DFT results

In2AlSb3 (I-4m2) by PBEsol+D3(BJ) → energy of formation 0.00 eV per atom
InLa (No. 139) by PET-OMat-S (machine-learned potential) → volume 30.7 Å³ per atom
Al₂CuAu (No. 11), (100) slab, 18.6 Å thin film by DFT-LDA (remark: doubtful: it includes the strain energy of another functional's geometry) → surface energy 1.42 J/m²
MgZnSi2O6 (R3) by DFT (PBEsol) (remark: doubtful: it includes the strain energy of another functional's geometry) → energy of mixing from ZnSiO3 and MgSiO3 in the R32 structure -9.895 meV/atom
rutile RuO₂, (001) slab, 6.2 Å thin film by optB88-vdW → work function 4.85 eV [experiment: RuO2 (P42/mnm): work function = 4.9 eV]
WO₃ (No. 221), substitutional N impurity at the O site, 16.7% N doping by LDA (VWN) (remark: doubtful: the moment doesn't fit the electron count, so bands are partly filled on this k-mesh) → net spin moment of the cell 0.889 μB, largest spin moment on one atom 0.396 μB
Mo₂S₃Se (No. 156), neutral Se interstitial, pure-element reservoirs, 24-atom supercell by PBE+D3(BJ) → defect formation energy 3.38 eV
Si₂CGe (No. 122), (110) slab, 5.3 Å thin film by DFT (PBEsol) → work function 4.72 eV